formula; symmetry; system; functional; remark; result
ZrSiO₄ (zirconium silicate); I4₁/amd; migration of the Mn interstitial, path: the lowest for long-range travel along one line, charge +3; DFT-r2SCAN; not checked against measurements; "migration barrier 0.70 eV; migration volume (positive if pressure raises the barrier) 0.8 Å³"
RuAl (ruthenium aluminide); Pm-3m; Ir diffusing by the vacancy mechanism, on the Al sublattice, in a pair with one Al vacancy; optB86b-vdW on r²SCAN geometries; "not checked against measurements; an upper bound; activation energies built on it missed their lab check"; "migration barrier (in all three dimensions) 3.81 eV; top of the highest hop in which the guest moves (above the lowest guest-vacancy pair) 2.06 eV"
Nb (niobium); Im-3m; Li diffusing by the vacancy mechanism, on the Nb sublattice, in a pair with one Nb vacancy; optB86b-vdW on r²SCAN geometries; not checked against measurements; "migration barrier (in all three dimensions) 0.61 eV; top of the highest hop in which the guest moves (above the lowest guest-vacancy pair) 0.32 eV; solute-vacancy binding energy (positive if they attract) 0.22 eV"
Ta; Im-3m; Cr migration by the vacancy mechanism, path: the lowest for long-range travel, on Ta's site, paired with a vacancy of Ta; DFT-PBEsol; -; migration barrier 1.42 eV